DFT results

With r2SCAN meta-GGA, we obtain for the Sc vacancy on Al-terminated L12 Al3Sc(210) (non-reconstructed surface, lowest-γ termination) (remark: this method missed its lab check on pure metals' adatoms; its lowest form is Al vacancy plus Sc vacancy plus Al adatom; a lower form of the defect may exist; this ideal face wouldn't be stable in equilibrium) a migration barrier along [001] of 2.63 eV, a diffusion activation energy Q = E_f + E_m along [001], stoichiometric crystal at 300 °C of 3.25 eV and a diffusion barrier along [001] measured from the lowest-energy metastable state on the pathway of 1.81 eV. With r2SCAN meta-GGA, we obtain for the germanium–vacancy pair moving on the copper sublattice in Cu (path: the lowest for long-range travel) a diffusion energy barrier of 0.80 eV. Calculations on V(Nb) in hexagonal NbSi2 in P6_222, #180 with RPBE (remark: the same calculation in r2SCAN missed its lab check on diffusion in compounds; a lower path may exist) yield an in-plane migration energy E_m (⊥ c) of 4.51 eV, an activation energy for diffusion in the basal plane (formation + migration), stoichiometric crystal at 300 °C of 6.72 eV, a migration energy E_m (∥ c) of 4.51 eV and an E_a of diffusion along [001], formation energy included, stoichiometric material at 300 °C of 6.72 eV. With r2SCAN meta-GGA, we obtain for aluminum diffusion by exchange with a vacancy in cubic TiN in Fm-3m, #225 (replacing titanium, with a titanium-site vacancy as its partner) (remark: not checked against measurements; activation energies built on it missed their lab check) an activation energy for migration in three dimensions of 3.81 eV and a maximum saddle-point energy of the dopant-moving jumps, with the lowest dopant–vacancy pair as zero of 2.44 eV. With r2SCAN meta-GGA, we obtain for the silicon adatom on the mixed osmium–silicon termination of CsCl-type OsSi(110) (bulk-terminated surface) (remark: this method missed its lab check on pure metals' adatoms; this ideal face wouldn't be stable in equilibrium; uses lower magnetic states in which it wasn't relaxed) a migration barrier along [001] of 0.67 eV and a migration barrier perpendicular to [001] of 0.34 eV. Calculations on V(Al) in orthorhombic TiAl2 in Cmmm, #65 (with lattice parameters ordered a < b) with DFT (PBEsol) (remark: the same calculation in r2SCAN missed its lab check on diffusion in compounds) yield a migration barrier along the a axis of 1.03 eV, a sum of defect formation energy and migration barrier along a, stoichiometric crystal at 300 °C of 2.79 eV, an activation energy for migration along [010] of 1.55 eV, a Q_b (formation plus migration), stoichiometric composition at 300 °C of 3.32 eV, a migration energy E_m (∥ c) of 1.03 eV and an E_a of diffusion along [001], formation energy included, stoichiometric material at 300 °C of 2.79 eV. Calculations on interstitial tantalum (Ta(i)) diffusion in hexagonal Ti5Si3 in P6_3/mcm, #193 with optB86b-vdW on r2SCAN geometries (remark: not checked against measurements) yield a migration energy along [001] of 1.02 eV, an upper-bound activation energy for migration in three dimensions of 3.30 eV, a solution energy at the highest saddle point, relative to bulk Ta of 3.77 eV, a true interstitial energy above the ground-state configuration on a host lattice site of 0.34 eV and a migration barrier for purely interstitial diffusion, without occupying a host lattice site of 0.68 eV. Calculations on interstitial Re in Re2Al in I4/mmm with r2SCAN meta-GGA (remark: this method missed its lab check on diffusion in compounds; a lower path may exist) yield an in-plane migration energy E_m (⊥ c) of 0.93 eV, an activation energy for diffusion in the basal plane (formation + migration), stoichiometric crystal at 300 °C of 9.12 eV, an in-plane (basal) migration barrier E_m (reference: lowest metastable intermediate on the path) of 0.29 eV, a migration energy E_m (∥ c) of 0.94 eV and an E_a of diffusion along [001], formation energy included, stoichiometric material at 300 °C of 9.13 eV. Calculations on nickel diffusion by exchange with a vacancy in cubic Mo in Im-3m, #229 (replacing molybdenum, with a molybdenum-site vacancy as its partner) with optB86b-vdW on r2SCAN geometries (remark: not checked against measurements) yield an activation energy for migration in three dimensions of 1.04 eV, a maximum saddle-point energy of the dopant-moving jumps, with the lowest dopant–vacancy pair as zero of 0.59 eV and a solute–vacancy binding energy (positive = attractive) of 0.24 eV. Calculations on diffusion of the Ni vacancy along the Σ5 (210)[001] symmetric tilt grain boundary in CsCl-type NiAl with DFT (PBEsol) (remark: not checked against measurements) yield a migration barrier along [001] of 0.29 eV, a migration barrier along [1-20] of 1.98 eV, an excess migration barrier over bulk for the easiest direction of -2.35 eV and a migration barrier in the easiest direction minus the bulk's, plus the segregation energy of -2.38 eV. With r2SCAN meta-GGA, we obtain for diffusion of the Rh self-interstitial in bulk RhAl (remark: this method missed its lab check) an energy barrier for migration of 0.55 eV. Calculations on Ru migration by the vacancy mechanism in VN in P-6m2 (on V's site, paired with a vacancy of V) with PBEsol on r2SCAN geometries (remark: not checked against measurements; activation energies built on it missed their lab check) yield a migration energy along [001] of 3.04 eV, an upper-bound activation energy for migration in three dimensions of 3.56 eV and a maximum saddle-point energy of the dopant-moving jumps, with the lowest dopant–vacancy pair as zero of 1.45 eV.